First-principles data

formula; space group; system; method; result
cubic RbMgCl3; Pm-3m, cubic; -; r2SCAN+rVV10; total magnetic moment per atom 0.00 μB/atom
monoclinic LiHoO2; P21/c, monoclinic; -; r²SCAN; "shear modulus μ 53 GPa; E-modulus 138 GPa"
orthorhombic LaHfTaO6; Pmn21, orthorhombic; spin polarisation off; HSE; "theoretical minimum direct energy gap 4.98 eV; mass density 8.20 g/cc"
hexagonal Zr6Sn3C4; P63/mmc, hexagonal; -; r²SCAN; "shear modulus μ 93 GPa; E-modulus 229 GPa"
GeSiB5; P21/c; -; r²SCAN; r2SCAN high-frequency relative permittivity 9.02
monoclinic RhSiSe; P21/c, monoclinic; -; r²SCAN; cell volume per atom 17.2 Å^3/atom
monoclinic Ba2Bi2O5; P21/c, monoclinic; -; the study of doping limits (r2SCAN, against HSE06's band edges); "EC − EF at the n-type doping limit 0.25 eV; p-type doping limit above the VBM 0.85 eV"
triclinic Mn8WSi15O40; P-1, triclinic; -; r2SCAN+U; "mass density 4.40 g/cc; decomposition energy ΔEd (compound minus competing phases) 80 meV atom⁻¹"
Zr3GaC2; P63/mmc; -; r²SCAN; cell volume per atom 15.7 Å^3/atom
orthorhombic Y2(CN2)NCl; Cmmm, orthorhombic; -; HSE; "theoretical minimum direct energy gap 3.74 eV; theoretical electronic band gap Eg with SOC included 2.99 eV"
monoclinic Sr2DySbO6; P21/c, monoclinic; -; r²SCAN; cell volume per atom 14.1 Å^3/atom
monoclinic LaBi5Sb2S12; P21/m, monoclinic; -; r2SCAN+rVV10; "shear modulus μ 16 GPa; E-modulus 41 GPa"